When trigonal In2GaAs3 (11-20) [P3m1] (4.3-Å-thick slab) is calculated with HSE06, the IP is 5.57 eV.

When a sheet of rhombohedral ordered Mo0.25W0.75S2 [R3m] (thickness 1 layer) is calculated with PBE+D3(BJ), the IP is 5.71 eV.